At the LAK on r2SCAN geometries level, β-Ga2O3 (C2/m) with Nb on 4.17% of the Ga sites (1.6×10²¹ cm⁻³) (periodic array of neutral dopants, site beside 6 O, at the undoped r2SCAN lattice, site symmetry m, no spin-orbit coupling) (remark: not checked against measurements; dopant states pin the Fermi level, so the carrier count is an estimate) shows a total magnetic moment per dopant of 1.78 μB, a local magnetic moment of Nb of 1.36 μB and a magnetic moment on the nearest neighbors of Nb of 0.04 μB.